Simulation summary

We ran r2SCAN on HSE06 geometries on an In vacancy adjacent to In-site Mg (VIn–MgIn) in bixbyite In2O3 (space group Ia-3) (charge 0, spin 1, on the In site with 6 O at a mean 2.18 Å and the In site with 6 O at a mean 2.19 Å, about C1 symmetry, nucleus: In with 5 O at 2.08 to 2.18 Å, 3.62 Å from the atom with the most spin) (remark: the isotropic part lacks core polarization) and found that its indium-115 isotropic HFC constant is -9.24 MHz and its axial component of the ¹¹⁵In hyperfine tensor, (A∥ − a_iso)/2 is 0.79 MHz.